{"formula": "ErAgP2Se6", "sg": "P-31c", "xc": "r2SCAN+rVV10 shifted to the HSE06 gap", "remark": "4f levels left out", "calculated onset energy in excess of the band gap Eg [eV]": 0.16, "optical absorption edge at 10 μm⁻¹ (direct transitions only) [eV]": 2.98, "optical absorption coefficient for vertical transitions at a wavelength of 589 nm [per μm]": 0.00, "maximum theoretical PV efficiency for a 0.5-micrometer-thick absorber (direct absorption only) [%]": 9.5}
{"formula": "C4H14N2O11S2U", "sg": "C2/c", "xc": "r2SCAN+rVV10", "bulk modulus K [GPa]": 37}
{"formula": "Tl2PaI2Cl4", "sg": "C2/m", "xc": "r2SCAN+rVV10", "energy above the ground-state hull [meV/atom]": 61, "cohesive energy of the solid [eV/atom]": 3.73, "mass density [g/cm³]": 5.28, "formation energy with SOC [eV/atom]": -1.491}
{"formula": "Sc3GaTe6", "sg": "Cmc2_1", "xc": "r2SCAN+rVV10", "electron effective mass for density of states calculations [m_0]": 1.3, "effective DOS Nc (T = 300 K) [cm^-3]": 3.6e+19, "energy separation between the two lowest conduction bands [eV]": 0.13, "hole effective mass mp* [m_0]": 0.48, "m*_DOS,h [m_0]": 0.87, "effective density of states in the valence band at 300 K [cm^-3]": 2e+19}